Q: What does hybrid DFT (HSE06) give for the B–P complex (B_Si–P_Si) in low quartz (silicon dioxide) (total spin moment of 1 μB in the +1 charge state and 0 μB in the 0 charge state, with a metastable structure in the 0 charge state) (remark: such values missed their lab check)?
A: The full width at half maximum of the emission band at 0 K for electron capture at charge +1 is 0.71 eV.

Q: What does hybrid DFT (HSE06) give for the H–O complex (H_i–O_i) in monoclinic hafnia (total spin moment of 1 μB in the -2 charge state and 0 μB in the -3 charge state, with a metastable structure in the -3 charge state) (remark: one charge is never the lowest (negative U); the pair isn't bound at some charges; one vibration describes it poorly; the host also self-traps holes; such values missed their lab check)?
A: The emission FWHM at 0 K for hole capture in charge state -3 is 0.43 eV.

Q: What does DD-r2SCAN give for a substitutional Zn impurity at the Ga site (Zn_Ga) in beta-gallium(III) oxide (space group No. 12) (4-coordinate Ga site, mean Ga–O bond length 1.84 Å, spin-only moments 1 μB (charge 0) and 0 μB (charge -1), charge -1 in a higher-lying local minimum) (remark: such values missed their lab check)?
A: The full width at half maximum of the emission band at 0 K for electron capture at charge 0 is 0.59 eV.

Q: What does hybrid DFT (HSE06) give for the vacancy–H complex (Vac_N–H_i) in β-silicon nitride (3-coordinate N site, mean N–Si bond length 1.73 Å, spin-only moments 1 μB (charge +1) and 0 μB (charge 0), charge 0 in a higher-lying local minimum) (remark: one charge is never the lowest (negative U); such values missed their lab check)?
A: The full width at half maximum of the emission band at 0 K for electron capture at charge +1 is 0.63 eV.